crystal & space group & system & theory & remark & result \\
\hline
NbSe$_4$Sn & P2/m & - & PBE+D3(BJ) & - & average DOS within approximately ±0.4 eV of the Fermi level 0.416 states/eV per atom \\
FeNO$_2$Sr & P4/mmm & point defect $\mathrm{C_{N}}$, 25% C doping & PBE & - & average DOS within approximately ±0.4 eV of the Fermi level 0.488 states/eV per atom; spin polarization around the Fermi energy -14.16 %; total spin magnetic moment of the cell 8.403 μ_B; largest atomic spin magnetic moment 2.160 μ_B \\
W & Im-3m & - & PBE & - & average DOS within approximately ±0.4 eV of the Fermi level 0.475 states/eV per atom \\
NbS$_2$Se$_2$W & Pm & point defect $\mathrm{P_{S}}$ (site 1 of 4), 12.5% P doping & r2SCAN+rVV10 & - & average DOS within approximately ±0.4 eV of the Fermi level 0.475 states/eV per atom \\
MoReS$_8$W$_2$ & - & two-dimensional structure & PBEsol & - & average DOS within approximately ±0.4 eV of the Fermi level 0.261 states/eV per atom \\
As$_3$GaTi$_2$ & P$\bar{6}$m2 & point defect $\mathrm{v_{Ga}}^{0}$, supercell of 24 atoms & revPBE & - & average DOS within approximately ±0.4 eV of the Fermi level 0.457 states/eV per atom \\
C$_7$Ta$_4$Zr$_3$ & C2/m & point defect $\mathrm{P_{C}}$ (next to 6 Ta), 7.14% P doping & r2SCAN & - & average DOS within approximately ±0.4 eV of the Fermi level 0.279 states/eV per atom \\
SnSi7C6Ge2 & Pm & Fe substituting for Si (site 4 of 7), 1 in 14 & r2SCAN & - & average DOS within approximately ±0.4 eV of the Fermi level 0.104 states/eV per atom; spin polarization around the Fermi energy -15.39 %; total spin magnetic moment of the cell 2.966 μ_B; largest atomic spin magnetic moment 2.404 μ_B \\
SiSn & Pmma & Sb substituting for Sn, 1 in 16 & RPBE & - & average DOS within approximately ±0.4 eV of the Fermi level 0.154 states/eV per atom \\
N$_2$NbZr & Pmma & point defect $\mathrm{O_{N}}$ (next to 2 Nb and 4 Zr), 6.25% O doping & PBE & - & average DOS within approximately ±0.4 eV of the Fermi level 0.384 states/eV per atom \\
PbSe$_2$Ta & P$\bar{6}$m2 & - & PBEsol & doubtful & average DOS within approximately ±0.4 eV of the Fermi level 0.373 states/eV per atom \\
Li2CdSiGe2 & R3m & - & PBE & - & average DOS within approximately ±0.4 eV of the Fermi level 0.226 states/eV per atom \\